[PBEsol on r2SCAN+rVV10 geometries] a free-standing (100) film of 6 cation layers cut from polar orthorhombic (Pca21) ZrO2, polar axis c, 1×2 cell, bare, doped with 1 Hf for Zr per 51 Å² cell, dopants in the outermost cation layer (remark: the same calculation in r2SCAN+rVV10 missed its lab check; the doped film is only metastable; the doped film is only metastable with the dopants in the middle): segregation energy from the film's middle (negative if favorable) = 0.077 eV per Hf